Computed values

crystal & symmetry & functional & result \\
\hline
La$_5$Se$_7$ & #12 & r2SCAN+rVV10 & average volume of lanthanum atoms by Bader partitioning 22.5 Å^3; average volume of selenium atoms by Bader partitioning 35.3 Å^3 \\
ordered SrMg$_{0.5}$Zn$_{1.5}$Ge$_2$ & #115 & r2SCAN meta-GGA & nearest-neighbour bond length d(Zn–Ge) 2.48 Å; nearest-neighbour bond length d(Mg–Ge) 2.67 Å; nearest-neighbour bond length d(Sr–Zn) 3.33 Å \\